{"compound": "trigonal NpLi2Cs3Br9", "space_group": "P-3m1", "method": "r2SCAN+rVV10", "V/N [Å³/atom]": 33.2}
{"compound": "monoclinic ordered Zr0.5Ti0.5PtSn", "space_group": "Pm", "method": "r2SCAN", "V/N [Å³/atom]": 20.7}
{"compound": "monoclinic TmLiK2Cl6", "space_group": "P21/c", "method": "r2SCAN+rVV10", "V/N [Å³/atom]": 25.2}
{"compound": "Co3Sn4", "space_group": "R-3m", "method": "r2SCAN", "V/N [Å³/atom]": 18.4}